Neutral antisite Zn on the Ca sublattice (12-fold site) in Ca2Ag5Zn2 (#123) (36-atom cell) was studied in r²SCAN, where its electronic DOS in a window of about ±0.4 eV centered on the Fermi energy equals 0.354 states/eV per atom. A Sn atom occupying a Ga lattice site in Ca2Ga2Al5 (#123) (1 in 8) was studied in r²SCAN, where its electronic DOS in a window of about ±0.4 eV centered on the Fermi energy equals 0.310 states/eV per atom. Within r2SCAN+D3(BJ), a neutral Se vacancy (site 3 of 3) in TaPtSSe3 (P3m1) (24-atom cell) is found to have an electronic DOS in a window of about ±0.4 eV centered on the Fermi energy of 0.386 states/eV per atom. Within HSEsol, NbV2Cr21 (#12) is found to have an electronic DOS in a window of about ±0.4 eV centered on the Fermi energy of 0.413 states/eV per atom.